Simulation summary

Q: What does transition-state theory on rev-vdW-DF2//r²SCAN+rVV10 give for the etch step (*O)SiF3 + HCl(g) → *OH + SiClF3(g) (HCl breaking the last Si-O back bond; once the site has reacted with 2 HF) on amorphous SiO<sub>2</sub> with a surface F coverage of 4.1 nm⁻² (reaction site: Si, initial bonds to F: 1.56, 1.57 and 1.57 Å, to O: 1.60 Å, bond broken: 1.60 Å, cell area: 1.45 nm²) (remark: r2SCAN+rVV10 missed its lab check on barriers; one patch of a glass that a learned potential made; one site of one small amorphous model; the surface is metastable, as it has a lower form)?
A: The base-10 logarithm of the reaction rate in s⁻¹ per unoccupied site, starting from the gaseous reactant at 1 Torr and 25 °C is -16.9, the base-10 logarithm of the reaction rate in s⁻¹ per unoccupied site, starting from the gaseous reactant at 1 Torr and 250 °C is -8.9, the base-10 logarithm of the reaction rate in s⁻¹ per unoccupied site, starting from the gaseous reactant at 1 Torr and 600 °C is -4.5, the log10(k/s⁻¹) for barrier crossing from the adsorbed state at 25 °C is -9.7 and the log10(k/s⁻¹) for barrier crossing from the adsorbed state at 250 °C is -0.4.